Calculated properties

Q: What does scalar-relativistic r2SCAN give for a two-atom system of uncharged Y and I in free space (energies in the center-of-mass system, classical scattering by the repulsive branch of the lowest state identified) (remark: not checked against measurements)?
A: The momentum-transfer cross section (at 100 eV) is 5.88 Å², the momentum-transfer cross section (at 300 eV) is 3.56 Å², the momentum-transfer cross section (at 1000 eV) is 1.90 Å² and the momentum-transfer cross section (at 3000 eV) is 1.01 Å².

Q: What does scalar-relativistic MP2 give for a two-atom system of uncharged I and Tl in free space (energies in the center-of-mass system, classical scattering by the repulsive branch of the lowest state identified) (remark: not checked against measurements)?
A: The momentum-transfer cross section (at 100 eV) is 6.11 Å², the momentum-transfer cross section (at 300 eV) is 4.03 Å², the momentum-transfer cross section (at 1000 eV) is 2.35 Å² and the momentum-transfer cross section (at 3000 eV) is 1.31 Å².

Task: estimate the scalar-relativistic ωB97M-V result for an isolated pair of neutral Ca and Rh atoms (lowest electronic state found, classical scattering by the repulsive part of the potential, by centre-of-mass energy) (remark: not checked against measurements).
Answer: momentum-transfer cross section (at 100 eV) 3.76 Å², momentum-transfer cross section (at 300 eV) 2.39 Å², momentum-transfer cross section (at 1000 eV) 1.33 Å² and momentum-transfer cross section (at 3000 eV) 0.664 Å²

Q: What does scalar-relativistic PBE0 give for a two-atom system of uncharged Ti and Y in free space (energies in the center-of-mass system, classical scattering by the repulsive branch of the lowest state identified) (remark: not checked against measurements)?
A: The momentum-transfer cross section (at 100 eV) is 4.00 Å², the momentum-transfer cross section (at 300 eV) is 2.47 Å², the momentum-transfer cross section (at 1000 eV) is 1.30 Å² and the momentum-transfer cross section (at 3000 eV) is 0.636 Å².

Q: What does scalar-relativistic CCSD(T) give for a two-atom system of uncharged Pt and Bi in free space (energies in the center-of-mass system, classical scattering by the repulsive branch of the lowest state identified) (remark: not checked against measurements)?
A: The momentum-transfer cross section (at 100 eV) is 6.16 Å² and the momentum-transfer cross section (at 300 eV) is 4.15 Å².

Q: What does scalar-relativistic r2SCAN give for an isolated pair of neutral He and Ga atoms (lowest electronic state found, classical scattering by the repulsive part of the potential, by centre-of-mass energy) (remark: not checked against measurements)?
A: The momentum-transfer cross section (at 100 eV) is 1.30 Å², the momentum-transfer cross section (at 300 eV) is 0.609 Å², the momentum-transfer cross section (at 1000 eV) is 0.234 Å² and the momentum-transfer cross section (at 3000 eV) is 0.0851 Å².

Q: What does scalar-relativistic LDA give for a two-atom system of uncharged Cr and La in free space (energies in the center-of-mass system, classical scattering by the repulsive branch of the lowest state identified) (remark: not checked against measurements)?
A: The momentum-transfer cross section (at 100 eV) is 4.09 Å², the momentum-transfer cross section (at 300 eV) is 2.66 Å², the momentum-transfer cross section (at 1000 eV) is 1.47 Å² and the momentum-transfer cross section (at 3000 eV) is 0.780 Å².

Q: What does scalar-relativistic PBE0 give for an isolated pair of neutral F and Zr atoms (lowest electronic state found, classical scattering by the repulsive part of the potential, by centre-of-mass energy) (remark: not checked against measurements)?
A: The momentum-transfer cross section (at 100 eV) is 2.69 Å², the momentum-transfer cross section (at 300 eV) is 1.66 Å², the momentum-transfer cross section (at 1000 eV) is 0.840 Å² and the momentum-transfer cross section (at 3000 eV) is 0.379 Å².

Task: estimate the scalar-relativistic PBE0 result for an isolated pair of neutral Be and As atoms (lowest electronic state found, classical scattering by the repulsive part of the potential, by centre-of-mass energy) (remark: not checked against measurements).
Answer: momentum-transfer cross section (at 100 eV) 1.98 Å², momentum-transfer cross section (at 300 eV) 1.03 Å², momentum-transfer cross section (at 1000 eV) 0.440 Å² and momentum-transfer cross section (at 3000 eV) 0.169 Å²

Task: estimate the scalar-relativistic LDA result for a two-atom system of uncharged Cs and La in free space (energies in the center-of-mass system, classical scattering by the repulsive branch of the lowest state identified) (remark: not checked against measurements).
Answer: momentum-transfer cross section (at 100 eV) 6.74 Å², momentum-transfer cross section (at 300 eV) 4.07 Å², momentum-transfer cross section (at 1000 eV) 2.17 Å² and momentum-transfer cross section (at 3000 eV) 1.14 Å²

Task: estimate the scalar-relativistic ωB97M-V result for a two-atom system of uncharged Cu and Ba in free space (energies in the center-of-mass system, classical scattering by the repulsive branch of the lowest state identified) (remark: not checked against measurements).
Answer: momentum-transfer cross section (at 100 eV) 4.38 Å², momentum-transfer cross section (at 300 eV) 2.80 Å², momentum-transfer cross section (at 1000 eV) 1.60 Å² and momentum-transfer cross section (at 3000 eV) 0.846 Å²

Task: estimate the scalar-relativistic Hartree-Fock result for an isolated pair of neutral Kr and I atoms (lowest electronic state found, classical scattering by the repulsive part of the potential, by centre-of-mass energy) (remark: not checked against measurements).
Answer: momentum-transfer cross section (at 100 eV) 5.76 Å², momentum-transfer cross section (at 300 eV) 3.46 Å², momentum-transfer cross section (at 1000 eV) 1.86 Å² and momentum-transfer cross section (at 3000 eV) 0.967 Å²

Q: What does scalar-relativistic MP2 give for a two-atom system of uncharged F and Mn in free space (energies in the center-of-mass system, classical scattering by the repulsive branch of the lowest state identified) (remark: not checked against measurements)?
A: The momentum-transfer cross section (at 100 eV) is 2.18 Å², the momentum-transfer cross section (at 300 eV) is 1.23 Å², the momentum-transfer cross section (at 1000 eV) is 0.618 Å² and the momentum-transfer cross section (at 3000 eV) is 0.271 Å².

Q: What does scalar-relativistic LDA give for a two-atom system of uncharged Ti and Te in free space (energies in the center-of-mass system, classical scattering by the repulsive branch of the lowest state identified) (remark: not checked against measurements)?
A: The momentum-transfer cross section (at 100 eV) is 4.66 Å², the momentum-transfer cross section (at 300 eV) is 2.85 Å², the momentum-transfer cross section (at 1000 eV) is 1.46 Å² and the momentum-transfer cross section (at 3000 eV) is 0.746 Å².

Task: estimate the scalar-relativistic CCSD(T) result for a two-atom system of uncharged Si and Zn in free space (energies in the center-of-mass system, classical scattering by the repulsive branch of the lowest state identified) (remark: not checked against measurements).
Answer: momentum-transfer cross section (at 100 eV) 2.99 Å², momentum-transfer cross section (at 300 eV) 1.78 Å², momentum-transfer cross section (at 1000 eV) 0.900 Å² and momentum-transfer cross section (at 3000 eV) 0.417 Å²

Q: What does scalar-relativistic Hartree-Fock give for a two-atom system of uncharged Si and Y in free space (energies in the center-of-mass system, classical scattering by the repulsive branch of the lowest state identified) (remark: not checked against measurements)?
A: The momentum-transfer cross section (at 100 eV) is 4.01 Å², the momentum-transfer cross section (at 300 eV) is 2.30 Å², the momentum-transfer cross section (at 1000 eV) is 1.08 Å² and the momentum-transfer cross section (at 3000 eV) is 0.507 Å².